Simulation summary

| crystal | case | functional | remark | result |
|---|---|---|---|---|
| freestanding (111) membrane of 5 cation layers taken from the rhombohedral R3 polymorph of HfO₂ | indexed on a 5.1 × 5.1 × 5.1 Å cell, 1×2 cell, with 1 × (O²⁻ added on the positive face and O²⁻ taken off on the negative face) per 88 Å² cell, faces named by its polarization as cut | r2SCAN on r2SCAN+rVV10 geometries | not checked against measurements | total energy of the corresponding bulk phase relative to the bulk m-phase (P21/c) 203.7 meV per cation |
| Pca2_1 ZrO₂ (001) slab in vacuum (6 cation layers) | polar axis c, each side gains 2 HF for every 27 Å² cell, face names follow the film's polarization when cut | one-shot HSE06 on r2SCAN+rVV10 orbitals and geometries | not checked against measurements | total energy of the corresponding bulk phase relative to the bulk m-phase (P21/c) 62.4 meV per cation |
| a free-standing (111) film of 5 cation layers cut from polar orthorhombic (Pca21) Hf0.5Zr0.5O2 | polar axis c, Hf and Zr in alternate planes, with 1 × (3 O replaced by 2 N) on each face per 45 Å² cell | LDA on r2SCAN+rVV10 geometries | not checked against measurements | total energy of the corresponding bulk phase relative to the bulk m-phase (P21/c) 43.3 meV per cation; vacuum level of the positively polarized surface relative to the negatively polarized surface -1.16 eV |